Relaxed structures from a DFT study of Pd on Ge's site at the Lomer edge dislocation in Ge (Fd-3m)

They can include metastable forms and reference structures, such as a clean host or a free molecule. Learned potentials proposed many of the starting structures, and made any amorphous part.

The defect in the dipole's cell (Ge559Pd, charge -2), relaxed in r2SCAN:
560
Lattice="19.962 -20.1924 -2.0262 19.9653 20.1924 1.9898 0 0 16.0607" pbc="T T T"
Ge 20.041 -18.033 -0.018
Ge 18.159 -16.55 -0.018
Ge 22.147 -16.589 -0.021
Ge 20.489 -12.266 -0.019
Ge 24.502 -12.266 -0.023
Ge 16.585 -12.207 -0.015
Ge 12.651 -12.092 -0.013
Ge 14.655 -10.766 -0.013
Ge 18.559 -10.786 -0.016
Ge 22.5 -10.815 -0.021
Ge 26.572 -10.841 -0.025
Ge 8.649 -6.774 -0.007
Ge 12.644 -6.774 -0.011
Ge 16.526 -6.602 -0.014
Ge 20.412 -6.472 -0.019
Ge 24.446 -6.432 -0.023
Ge 28.575 -6.298 -0.027
Ge 32.67 -6.321 -0.03
Ge 10.646 -5.475 -0.009
Ge 6.785 -5.265 -0.007
Ge 14.509 -5.265 -0.012
Ge 18.364 -5.05 -0.016
Ge 22.354 -5.009 -0.02
Ge 34.821 -4.955 -0.033
Ge 26.421 -4.935 -0.025
Ge 30.642 -4.785 -0.027
Ge 9.403 -1.309 -0.009
Ge 11.898 -1.308 -0.01
Ge 5.637 -0.82 -0.003
Ge 15.666 -0.817 -0.013
Ge 1.604 -0.744 -0.002
Ge 19.71 -0.726 -0.017
Ge 27.784 -0.653 -0.026
Ge 37.491 -0.692 -0.036
Ge 33.382 -0.557 -0.031
Ge 23.829 -0.528 -0.024
Ge 25.012 2.148 1.871
Ge 28.804 2.563 1.95
Ge 26.755 3.813 1.94
Ge 19.679 -19.443 1.99
Ge 22.331 -15.154 1.987
Ge 18.349 -15.131 1.99
Ge 20.389 -13.696 1.988
Ge 24.423 -13.735 1.984
Ge 16.51 -13.58 1.993
Ge 10.64 -9.435 1.997
Ge 14.662 -9.424 1.994
Ge 18.566 -9.388 1.991
Ge 22.508 -9.359 1.985
Ge 26.576 -9.336 1.982
Ge 30.612 -9.332 1.98
Ge 8.629 -8.106 2
Ge 12.653 -8.107 1.997
Ge 16.588 -7.976 1.993
Ge 20.498 -7.906 1.987
Ge 24.509 -7.906 1.981
Ge 28.591 -7.819 1.979
Ge 10.65 -4.172 1.998
Ge 6.873 -3.902 2.001
Ge 14.427 -3.902 1.996
Ge 18.187 -3.629 1.988
Ge 22.198 -3.536 1.962
Ge 26.324 -3.469 1.982
Ge 34.956 -3.492 1.976
Ge 30.648 -3.273 2.001
Ge 8.877 -2.598 1.999
Ge 12.422 -2.598 1.998
Ge 5.194 -2.218 2.003
Ge 16.107 -2.218 1.994
Ge 20.064 -2.136 1.987
Ge 37.152 -2.111 1.972
Ge 24.14 -2.043 1.962
Ge 28.34 -1.99 1.956
Ge 32.985 -1.981 1.976
Ge 8.275 1.973 2.002
Ge 13.017 1.974 1.995
Ge 4.103 2.115 2.006
Ge 17.182 2.122 1.992
Ge 21.19 2.189 1.988
Ge 36.048 2.22 1.973
Ge 32.361 2.599 1.974
Ge 10.645 3.242 1.998
Ge 6.301 3.497 2.002
Ge 14.984 3.501 1.995
Ge 19.087 3.618 1.995
Ge 23.058 3.688 2.008
Ge 34.366 3.903 1.978
Ge 30.568 4.153 1.971
Ge 8.621 7.831 2
Ge 12.67 7.829 1.997
Ge 16.748 7.925 1.995
Ge 20.747 7.936 1.99
Ge 24.659 7.974 1.981
Ge 28.584 8.09 1.98
Ge 10.647 9.338 1.998
Ge 14.684 9.346 1.997
Ge 18.744 9.385 1.992
Ge 22.689 9.399 1.987
Ge 26.584 9.42 1.983
Ge 30.598 9.418 1.981
Ge 24.738 13.584 1.985
Ge 16.827 13.745 1.993
Ge 20.861 13.702 1.99
Ge 22.901 15.135 1.987
Ge 18.921 15.16 1.991
Ge 25.61 0.864 3.946
Ge 20.043 -18.033 3.997
Ge 22.148 -16.588 3.994
Ge 18.162 -16.549 3.998
Ge 20.489 -12.266 3.996
Ge 24.502 -12.266 3.992
Ge 16.585 -12.207 4
Ge 12.649 -12.095 4
Ge 14.653 -10.768 4
Ge 18.559 -10.786 3.998
Ge 22.5 -10.814 3.992
Ge 26.571 -10.842 3.989
Ge 8.649 -6.775 4.008
Ge 12.642 -6.776 4.006
Ge 16.526 -6.602 4
Ge 20.417 -6.464 3.984
Ge 24.441 -6.437 3.989
Ge 28.57 -6.305 3.989
Ge 32.672 -6.326 3.997
Ge 10.646 -5.475 4.006
Ge 6.785 -5.265 4.008
Ge 14.509 -5.266 4.004
Ge 18.365 -5.048 3.996
Ge 22.363 -4.996 3.978
Ge 34.818 -4.954 3.983
Ge 26.414 -4.945 3.983
Ge 30.64 -4.798 3.996
Ge 9.402 -1.309 4.006
Ge 11.896 -1.308 4.006
Ge 5.636 -0.82 4.011
Ge 15.662 -0.817 4
Ge 1.603 -0.744 4.013
Ge 19.701 -0.732 3.996
Ge 23.753 -0.68 3.996
Ge 37.488 -0.689 3.979
Ge 27.825 -0.576 3.952
Ge 33.378 -0.553 3.98
Ge 7.865 0.556 4.01
Ge 13.431 0.558 4.003
Ge 3.759 0.695 4.013
Ge 17.537 0.702 3.998
Ge 21.585 0.763 3.985
Ge 35.607 0.822 3.982
Ge 29.343 1.305 3.977
Ge 31.837 1.31 3.981
Ge 10.645 4.778 4.006
Ge 6.435 4.961 4.01
Ge 14.853 4.962 4.003
Ge 18.909 5.047 4.002
Ge 22.859 5.088 4.01
Ge 26.715 5.211 3.958
Ge 34.463 5.266 3.984
Ge 30.592 5.461 3.977
Ge 8.594 6.311 4.008
Ge 12.696 6.311 4.005
Ge 16.823 6.462 4.005
Ge 20.836 6.523 4.006
Ge 24.727 6.599 3.987
Ge 28.579 6.737 3.974
Ge 32.589 6.764 3.982
Ge 14.687 10.845 4.006
Ge 18.747 10.834 4
Ge 22.693 10.795 3.994
Ge 26.59 10.763 3.99
Ge 24.667 12.212 3.993
Ge 16.749 12.281 4.002
Ge 20.765 12.275 3.997
Ge 12.681 12.361 4.007
Ge 19.105 16.595 3.999
Ge 23.086 16.553 3.996
Ge 21.209 18.038 3.996
Ge 19.679 -19.442 6.005
Ge 22.332 -15.153 6.003
Ge 18.351 -15.13 6.006
Ge 20.39 -13.694 6.004
Ge 24.424 -13.734 5.999
Ge 16.513 -13.578 6.009
Ge 10.633 -9.447 6.014
Ge 14.66 -9.427 6.009
Ge 18.567 -9.383 6.002
Ge 22.505 -9.36 5.999
Ge 26.574 -9.338 5.998
Ge 30.611 -9.335 5.996
Ge 8.631 -8.107 6.015
Ge 12.648 -8.114 6.012
Ge 16.586 -7.976 6.008
Ge 20.5 -7.901 5.996
Ge 24.507 -7.909 5.997
Ge 28.588 -7.824 5.995
Ge 10.648 -4.173 6.013
Ge 6.872 -3.902 6.016
Ge 14.426 -3.902 6.011
Ge 18.185 -3.631 6.005
Ge 22.171 -3.586 6
Ge 26.28 -3.492 5.996
Ge 34.945 -3.489 5.99
Ge 30.607 -3.247 5.991
Ge 8.875 -2.597 6.013
Ge 12.421 -2.599 6.013
Ge 5.193 -2.218 6.018
Ge 16.105 -2.216 6.008
Ge 20.062 -2.143 6.003
Ge 24.085 -2.099 6.002
Ge 37.144 -2.109 5.986
Ge 28.244 -1.958 5.984
Ge 32.972 -1.969 5.989
Ge 8.275 1.974 6.017
Ge 13.021 1.973 6.01
Ge 4.103 2.115 6.021
Ge 17.189 2.118 6.006
Ge 21.208 2.16 5.999
Ge 25.128 2.213 5.992
Ge 36.053 2.222 5.989
Ge 28.819 2.592 5.989
Ge 32.369 2.598 5.99
Ge 10.647 3.241 6.014
Ge 6.301 3.497 6.017
Ge 14.991 3.499 6.01
Ge 19.103 3.608 6.006
Ge 23.074 3.66 6.004
Ge 26.81 3.893 5.995
Ge 34.372 3.905 5.992
Ge 30.591 4.168 5.992
Ge 8.621 7.83 6.015
Ge 12.671 7.829 6.013
Ge 16.751 7.924 6.012
Ge 20.745 7.942 6.01
Ge 24.665 7.974 5.997
Ge 28.58 8.079 5.985
Ge 10.648 9.338 6.013
Ge 14.686 9.345 6.014
Ge 18.743 9.39 6.011
Ge 22.692 9.397 6
Ge 26.588 9.421 5.998
Ge 30.594 9.411 5.989
Ge 24.738 13.584 6
Ge 16.826 13.747 6.01
Ge 20.862 13.703 6.006
Ge 22.901 15.135 6.003
Ge 18.921 15.16 6.006
Ge 20.042 -18.033 8.012
Ge 22.148 -16.589 8.009
Ge 18.162 -16.548 8.013
Ge 20.488 -12.264 8.012
Ge 24.501 -12.266 8.007
Ge 16.589 -12.202 8.016
Ge 12.65 -12.095 8.022
Ge 14.655 -10.766 8.019
Ge 18.564 -10.778 8.013
Ge 22.499 -10.814 8.009
Ge 26.57 -10.843 8.006
Ge 8.648 -6.775 8.023
Ge 12.641 -6.777 8.018
Ge 16.524 -6.603 8.016
Ge 20.405 -6.481 8.011
Ge 24.437 -6.446 8.007
Ge 28.563 -6.307 8.003
Ge 32.66 -6.315 8.001
Ge 10.645 -5.475 8.021
Ge 6.784 -5.265 8.023
Ge 14.507 -5.267 8.018
Ge 18.362 -5.051 8.013
Ge 22.348 -5.024 8.01
Ge 34.812 -4.951 7.998
Ge 26.408 -4.949 8.005
Ge 30.615 -4.777 8.002
Ge 9.402 -1.309 8.021
Ge 11.896 -1.308 8.02
Ge 5.636 -0.82 8.027
Ge 15.663 -0.818 8.016
Ge 1.602 -0.744 8.028
Ge 19.699 -0.74 8.013
Ge 23.74 -0.688 8.01
Ge 37.487 -0.69 7.994
Ge 27.826 -0.562 8.006
Ge 33.378 -0.553 7.998
Ge 7.865 0.556 8.024
Ge 13.431 0.558 8.018
Ge 3.759 0.695 8.028
Ge 17.539 0.7 8.014
Ge 21.581 0.758 8.011
Ge 25.61 0.835 8.01
Ge 35.608 0.824 7.997
Ge 29.35 1.313 8.003
Ge 31.844 1.315 8.002
Ge 10.646 4.777 8.021
Ge 6.435 4.961 8.025
Ge 14.856 4.961 8.017
Ge 18.918 5.038 8.014
Ge 22.877 5.071 8.011
Ge 26.735 5.256 8.006
Ge 34.466 5.267 8.001
Ge 30.6 5.467 8.003
Ge 8.594 6.311 8.023
Ge 12.698 6.309 8.019
Ge 16.83 6.455 8.017
Ge 20.848 6.511 8.012
Ge 24.727 6.607 8.008
Ge 28.599 6.764 8.006
Ge 32.596 6.769 8.001
Ge 14.688 10.843 8.024
Ge 18.744 10.839 8.016
Ge 22.696 10.792 8.01
Ge 26.594 10.761 8.007
Ge 24.669 12.21 8.008
Ge 16.746 12.283 8.017
Ge 20.766 12.273 8.012
Ge 12.682 12.355 8.026
Ge 19.099 16.596 8.014
Ge 23.084 16.554 8.01
Ge 21.205 18.039 8.011
Ge 19.68 -19.443 10.019
Ge 22.331 -15.153 10.018
Ge 18.349 -15.13 10.022
Ge 20.389 -13.695 10.019
Ge 24.423 -13.735 10.014
Ge 16.513 -13.577 10.022
Ge 10.64 -9.434 10.031
Ge 14.663 -9.423 10.026
Ge 18.568 -9.384 10.026
Ge 22.506 -9.36 10.018
Ge 26.575 -9.339 10.014
Ge 30.611 -9.336 10.008
Ge 8.629 -8.106 10.031
Ge 12.654 -8.106 10.027
Ge 16.588 -7.974 10.025
Ge 20.501 -7.901 10.027
Ge 24.508 -7.909 10.018
Ge 28.589 -7.824 10.012
Ge 10.648 -4.172 10.029
Ge 6.872 -3.903 10.03
Ge 14.426 -3.902 10.025
Ge 18.185 -3.632 10.021
Ge 22.17 -3.586 10.019
Ge 26.279 -3.492 10.014
Ge 34.944 -3.49 10.007
Ge 30.608 -3.249 10.013
Ge 8.875 -2.597 10.029
Ge 12.421 -2.599 10.028
Ge 5.192 -2.219 10.034
Ge 16.105 -2.217 10.023
Ge 20.061 -2.143 10.023
Ge 24.084 -2.099 10.019
Ge 37.145 -2.109 10.002
Ge 28.243 -1.958 10.027
Ge 32.971 -1.969 10.007
Ge 8.275 1.973 10.032
Ge 13.02 1.973 10.026
Ge 4.103 2.115 10.036
Ge 17.19 2.117 10.022
Ge 21.208 2.16 10.023
Ge 25.129 2.212 10.029
Ge 36.053 2.222 10.005
Ge 28.82 2.592 10.019
Ge 32.369 2.597 10.014
Ge 10.647 3.241 10.029
Ge 6.302 3.497 10.032
Ge 14.99 3.498 10.024
Ge 19.104 3.608 10.024
Ge 23.074 3.659 10.018
Ge 26.811 3.893 10.017
Ge 34.372 3.905 10.009
Ge 30.592 4.168 10.014
Ge 8.62 7.829 10.03
Ge 12.671 7.827 10.027
Ge 16.753 7.921 10.023
Ge 20.747 7.94 10.015
Ge 24.666 7.974 10.019
Ge 28.581 8.079 10.025
Ge 10.647 9.334 10.028
Ge 14.688 9.338 10.026
Ge 18.744 9.387 10.018
Ge 22.693 9.397 10.018
Ge 26.589 9.421 10.016
Ge 30.595 9.412 10.018
Ge 24.737 13.584 10.015
Ge 16.821 13.748 10.024
Ge 20.86 13.703 10.019
Ge 22.9 15.135 10.017
Ge 18.917 15.161 10.02
Ge 20.041 -18.034 12.027
Ge 18.16 -16.551 12.028
Ge 22.147 -16.589 12.024
Ge 20.489 -12.266 12.028
Ge 24.502 -12.267 12.023
Ge 16.585 -12.207 12.032
Ge 12.651 -12.092 12.036
Ge 14.656 -10.766 12.033
Ge 18.56 -10.786 12.031
Ge 22.5 -10.814 12.026
Ge 26.572 -10.843 12.022
Ge 8.649 -6.774 12.039
Ge 12.645 -6.773 12.035
Ge 16.527 -6.601 12.033
Ge 20.417 -6.464 12.038
Ge 24.442 -6.438 12.027
Ge 28.571 -6.306 12.017
Ge 32.673 -6.328 12.005
Ge 10.646 -5.475 12.036
Ge 6.785 -5.265 12.039
Ge 14.51 -5.264 12.035
Ge 18.366 -5.047 12.032
Ge 22.363 -4.997 12.042
Ge 34.819 -4.956 12.012
Ge 26.415 -4.947 12.027
Ge 30.641 -4.799 12.009
Ge 9.402 -1.309 12.037
Ge 11.896 -1.308 12.036
Ge 5.637 -0.82 12.042
Ge 15.662 -0.818 12.031
Ge 1.603 -0.744 12.043
Ge 19.701 -0.732 12.03
Ge 23.751 -0.681 12.024
Ge 37.488 -0.69 12.01
Ge 33.379 -0.552 12.016
Ge 7.865 0.556 12.04
Ge 13.431 0.558 12.034
Ge 3.759 0.695 12.043
Ge 17.537 0.702 12.03
Ge 21.584 0.764 12.037
Ge 35.607 0.822 12.012
Ge 29.345 1.305 12.029
Ge 31.839 1.311 12.023
Ge 10.644 4.777 12.037
Ge 6.434 4.961 12.04
Ge 14.853 4.96 12.031
Ge 18.91 5.045 12.027
Ge 22.863 5.086 12.012
Ge 34.465 5.269 12.016
Ge 30.594 5.461 12.029
Ge 8.593 6.31 12.038
Ge 12.695 6.308 12.034
Ge 16.824 6.458 12.031
Ge 20.838 6.52 12.019
Ge 24.729 6.599 12.028
Ge 28.582 6.738 12.037
Ge 32.591 6.765 12.02
Ge 14.688 10.841 12.029
Ge 18.747 10.834 12.027
Ge 22.693 10.795 12.025
Ge 26.591 10.763 12.024
Ge 24.667 12.212 12.022
Ge 16.749 12.28 12.029
Ge 20.764 12.274 12.025
Ge 12.683 12.355 12.029
Ge 19.099 16.595 12.029
Ge 23.084 16.553 12.026
Ge 21.205 18.039 12.026
Ge 27.827 -0.576 12.06
Ge 25.609 0.862 12.075
Ge 26.717 5.213 12.054
Ge 19.681 -19.443 14.035
Ge 22.331 -15.154 14.033
Ge 18.349 -15.131 14.036
Ge 20.389 -13.696 14.034
Ge 24.423 -13.735 14.03
Ge 16.511 -13.581 14.039
Ge 10.639 -9.435 14.044
Ge 14.662 -9.424 14.04
Ge 18.566 -9.388 14.038
Ge 22.508 -9.359 14.033
Ge 26.576 -9.336 14.029
Ge 30.612 -9.333 14.024
Ge 8.629 -8.106 14.046
Ge 12.653 -8.107 14.042
Ge 16.587 -7.976 14.04
Ge 20.498 -7.906 14.037
Ge 24.509 -7.907 14.034
Ge 28.591 -7.82 14.028
Ge 10.65 -4.172 14.044
Ge 6.874 -3.902 14.046
Ge 14.429 -3.9 14.042
Ge 18.189 -3.628 14.039
Ge 26.325 -3.471 14.025
Ge 34.958 -3.492 14.021
Ge 30.649 -3.275 14.004
Ge 8.877 -2.598 14.044
Ge 12.423 -2.599 14.043
Ge 5.194 -2.219 14.049
Ge 16.108 -2.214 14.039
Ge 20.065 -2.137 14.04
Ge 37.152 -2.112 14.017
Ge 32.988 -1.98 14.02
Ge 8.273 1.973 14.047
Ge 13.017 1.973 14.041
Ge 17.18 2.121 14.036
Ge 21.191 2.189 14.035
Ge 36.049 2.221 14.021
Ge 32.363 2.601 14.031
Ge 10.644 3.24 14.044
Ge 6.3 3.497 14.047
Ge 14.984 3.5 14.04
Ge 19.086 3.617 14.036
Ge 23.061 3.684 14.013
Ge 34.368 3.904 14.022
Ge 30.569 4.153 14.035
Ge 8.621 7.829 14.045
Ge 12.67 7.828 14.041
Ge 16.749 7.923 14.038
Ge 20.747 7.936 14.032
Ge 24.659 7.974 14.034
Ge 28.584 8.09 14.031
Ge 10.647 9.337 14.043
Ge 14.684 9.344 14.04
Ge 18.743 9.384 14.034
Ge 22.689 9.399 14.031
Ge 26.584 9.42 14.03
Ge 30.598 9.418 14.027
Ge 24.738 13.584 14.03
Ge 16.826 13.745 14.037
Ge 20.861 13.702 14.034
Ge 22.901 15.135 14.033
Ge 18.92 15.16 14.036
Ge 22.196 -3.541 14.056
Ge 24.138 -2.046 14.057
Ge 28.341 -1.993 14.055
Ge 4.102 2.115 14.051
Ge 25.018 2.147 14.148
Ge 28.806 2.563 14.057
Ge 26.758 3.814 14.07
Ge 13.432 0.559 16.048
Ge 17.54 0.706 16.045
Ge 21.585 0.791 16.041
Pd 25.781 0.817 16.041
Ge 35.609 0.818 16.027
Ge 29.337 1.216 16.033
Ge 31.84 1.302 16.032
Ge 14.851 4.963 16.047
Ge 18.906 5.046 16.045
Ge 22.856 5.073 16.04
Ge 26.726 5.239 16.036
Ge 34.464 5.265 16.03
Ge 30.595 5.468 16.034
Ge 12.694 6.311 16.05
Ge 16.821 6.462 16.048
Ge 20.839 6.517 16.041
Ge 24.719 6.596 16.038
Ge 28.589 6.754 16.036
Ge 32.593 6.767 16.031
Ge 14.686 10.844 16.047
Ge 18.748 10.832 16.044
Ge 22.692 10.794 16.04
Ge 26.59 10.763 16.037
Ge 24.666 12.212 16.038
Ge 16.749 12.279 16.045
Ge 20.764 12.274 16.041
Ge 12.681 12.36 16.049
Ge 19.105 16.595 16.044
Ge 23.086 16.554 16.041
Ge 21.208 18.039 16.041
Ge 7.866 0.556 16.055
Ge 3.76 0.695 16.059
Ge 10.644 4.777 16.051
Ge 6.435 4.961 16.055
Ge 8.594 6.311 16.053
